{"compound": "V3PtB4", "space_group": "Pmmm", "system": "+1.5% (001) biaxial strain", "method": "PET-OMAD-S (machine-learned potential)", "volume [Å³/atom]": 9}